DFT (r2SCAN) predicts that rhombohedral Ag₆VF₁₂ (R-3) has a magnetic moment of 0.0 μB per atom.